Calculated properties

At the HSEsol level, the (100) surface of BaAg4Sb2 in P42/mnm (12.7 Å film) (remark: doubtful: it includes the strain energy of another functional's geometry) shows a surface energy γ of 0.61 J m-2.